First-principles data

formula; system; functional; remark; result
the reaction CCF* → CF* + C* on Ir(111); -; r²SCAN+rVV10//rev-vdW-DF2; not checked against measurements; reaction energy at infinite separation of the adsorbed species -1.18 eV
reaction Ru(CH3)Cp(CO)2* → Ru(CH2)Cp(CO)2* + H* on Ru(0001); -; optB88-vdW//rev-vdW-DF2; this method puts whole depositions too far uphill; reaction energy at infinite separation of the adsorbed species -0.52 eV
bare Mo(110) slab; "reaction [C5H14NSi]* + Mo(NMe2)4 → NMe2* + [C5H14NSi]Mo(NMe2)3* (Mo(NMe2)4 = tetrakis(dimethylamido)molybdenum) at a full inhibitor layer of (dimethylamino)trimethylsilane (bound by SiMe3(NMe2) → SiC5H14N* + ½ H2; 2.0 per nm²), 1.54 nm² cell"; rev-vdW-DF2//r²SCAN+rVV10; not checked against measurements; energy change of reaction from isolated reactants to adsorbed products 0.55 eV
amorphous SiO₂ surface bearing 4.1 OH groups per nm²; "reaction C4H12NOSi* + H* → C4H13NOSi at a full inhibitor layer of bis(dimethylamino)dimethylsilane (bound by SiMe2(NMe2)2 + H* → SiC4H12N* + C2H7N; 2.1 per nm²), 1.45 nm² cell"; optB88-vdW//r²SCAN+rVV10; "r2SCAN+rVV10 missed its lab check on layers' densities and losses; one patch of a glass that a learned potential made; the slab has a lower form"; ΔE_rxn (separated products) 2.53 eV